Simulation summary

* Y₂O₃(110) (Ia-3) grown on InAs(110) (F-43m): r2SCAN+rVV10 W_sep 0.62 J m⁻², shortest interfacial contact distance 2.15 Å, interface dipole -1.48 eV